{"compound": "pyrochlore Bi2O7Pt2", "system": "chromium substituting for platinum, 1 in 8", "method": "r2SCAN+rVV10", "remark": "doubtful: the moment doesn't fit the electron count, so bands are partly filled on this k-mesh", "total magnetic moment per cell [Bohr magnetons]": 2.113, "largest single-site spin moment (m_max) [Bohr magnetons]": 2.318}
{"compound": "hexagonal CrIr(11-20)", "space_group": "P-6m2", "system": "6.6 Å film", "method": "PBEsol", "surface formation energy [J/m^2]": 3.52}
{"compound": "tetragonal HfO6TaV(100)", "space_group": "P4_2nm", "system": "9.5 Å film", "method": "PBEsol", "magnetization M [μB per atom]": 0.22}
{"compound": "trigonal CsKNaP(10-10)", "space_group": "P-3m1", "system": "9.0 Å film", "method": "LDA", "electron affinity [eV]": 1.04}
{"compound": "orthorhombic AgCsKSb", "space_group": "Ama2", "system": "neutral silver-on-potassium antisite defect, 32-atom cell", "method": "PBEsol", "mean outward NN displacement Δr around the defect [angstrom]": -0.185, "max. displacement of host atoms [angstrom]": 1.016}
{"compound": "rhombohedral Co3CuS8", "space_group": "R-3", "system": "nickel substituting for cobalt, 1 in 6", "method": "HISS", "largest single-site spin moment (m_max) [Bohr magnetons]": 1.448}
{"compound": "Mo2IrNiGe2", "space_group": "P-4m2", "method": "PBEsol", "ΔE_f [eV per atom]": -0.09}
{"compound": "cubic AgBr6Fr2La", "space_group": "Fm-3m", "system": "neutral lanthanum interstitial, 40-atom cell", "method": "HSE06", "theoretical largest eigenvalue gap in the neighborhood of the Fermi level [eV]": 2.639, "theoretical energy gap between occupied and unoccupied states [eV]": 0.745, "total magnetic moment per cell [Bohr magnetons]": 3, "largest single-site spin moment (m_max) [Bohr magnetons]": 0.880}